DFT results

MACE-MPA-0 (machine-learned potential) run on monoclinic Ta₂WCN₂ (Pm, monoclinic) (remark: doubtful: it relaxed to a cell whose proportions differ from the given one's by over 8%) finished: lowest optical phonon at the zone centre (negative if imaginary) = 74.00 cm⁻¹
PET-OMAD-S (machine-learned potential) run on tetragonal HfGa₈ (I4/mmm, tetragonal) finished: lowest optical phonon at the zone centre (negative if imaginary) = -25.77 cm⁻¹
LDA run on trigonal WNb₂ (P3̄m1, trigonal) finished: lowest optical phonon at the zone centre (negative if imaginary) = 151.0 cm⁻¹
PET-OMAD-S (machine-learned potential) run on SnWO5 (Pm) finished: lowest optical phonon at the zone centre (negative if imaginary) = -104.9 cm⁻¹
GFN1-xTB (tight binding) run on hexagonal graphite (C), +1% biaxial strain in the (0001) plane finished: lowest optical phonon at the zone centre (negative if imaginary) = 21.97 cm⁻¹
MACE-MPA-0+D3(BJ) (machine-learned potential) run on CuAu-ordered AgInSe₂, +3% biaxial strain in the (110) plane finished: lowest optical phonon at the zone centre (negative if imaginary) = 24.20 cm⁻¹
PBE run on tetragonal Pb₂NbTiO₆ (P4/mmm, tetragonal) finished: lowest optical phonon at the zone centre (negative if imaginary) = -35.87 cm⁻¹
Stillinger-Weber (force field) run on Zn2STe (R3m), -1.6% biaxial strain in the (0001) plane finished: lowest optical phonon at the zone centre (negative if imaginary) = 84.45 cm⁻¹
PET-MAD-S 1.6 (machine-learned potential) run on trigonal ScTaP₂ (P3̄m1, trigonal) finished: lowest optical phonon at the zone centre (negative if imaginary) = 104.7 cm⁻¹
PBEsol run on tetragonal LiBPbO₄ (I4̄, tetragonal) finished: lowest optical phonon at the zone centre (negative if imaginary) = 160.7 cm⁻¹, mean electronic relative permittivity = 4.621, long-wavelength refractive index (mean over directions) = 2.150, birefringence (extraordinary less ordinary index) = 0.107
PBE+D3(BJ) run on α-V₂O₅ (Pmmn, orthorhombic), at 2 GPa finished: lowest optical phonon at the zone centre (negative if imaginary) = 65.44 cm⁻¹, mean electronic relative permittivity = 5.902, long-wavelength refractive index (mean over directions) = 2.429 [lab value: V2O5 (Pmmn) at ambient pressure: electronic permittivity = 4, refractive index = 2.42]
PBE run on rhombohedral Al₂AsSb (R3m, rhombohedral), +2% uniaxial strain along [11-20] finished: lowest optical phonon at the zone centre (negative if imaginary) = 59.13 cm⁻¹
r2SCAN run on trigonal InScAl₂N₄ (P3m1, trigonal), at 9 GPa finished: lowest optical phonon at the zone centre (negative if imaginary) = 79.65 cm⁻¹, mean electronic relative permittivity = 5.263
r2SCAN run on K2PbAs2 (Ibam), on the lattice of K2GeAs2 finished: lowest optical phonon at the zone centre (negative if imaginary) = 55.09 cm⁻¹
PET-OMat-S (machine-learned potential) run on monoclinic Sn₄S₅Te₃ (Cm, monoclinic) finished: lowest optical phonon at the zone centre (negative if imaginary) = 51.06 cm⁻¹
MACE-MPA-0 (machine-learned potential) run on monoclinic Lu₂AlGaO₆ (Cm, monoclinic) finished: lowest optical phonon at the zone centre (negative if imaginary) = -28.95 cm⁻¹
EAM (force field) run on purple plague (AuAl2) (Fm-3m), +0.75% uniaxial strain along [001] finished: lowest optical phonon at the zone centre (negative if imaginary) = 166.1 cm⁻¹
PET-OMat-S (machine-learned potential) run on orthorhombic HfZr₃O₈ (Immm, orthorhombic) finished: lowest optical phonon at the zone centre (negative if imaginary) = 47.93 cm⁻¹
PBE run on NiRu (P4/mmm) finished: lowest optical phonon at the zone centre (negative if imaginary) = 178.1 cm⁻¹
PET-MAD-S 1.6 (machine-learned potential) run on rock-salt RbH (Fm3̄m, cubic), +0.75% biaxial strain in the (001) plane finished: lowest optical phonon at the zone centre (negative if imaginary) = 421.2 cm⁻¹
GFN1-xTB (tight binding) run on ZrSe₂, sheet, +1.2% uniaxial strain along a shortest lattice vector finished: lowest optical phonon at the zone centre (negative if imaginary) = 108.3 cm⁻¹
rVV10 run on orthorhombic Sn₂SSe (Pmn2₁, orthorhombic) finished: lowest optical phonon at the zone centre (negative if imaginary) = 31.01 cm⁻¹
PBEsol run on trigonal ZnPbPAs (P3m1, trigonal) finished: lowest optical phonon at the zone centre (negative if imaginary) = 33.40 cm⁻¹
PET-OMat-S (machine-learned potential) run on SiNiGe (P63/mmc) finished: lowest optical phonon at the zone centre (negative if imaginary) = -126.3 cm⁻¹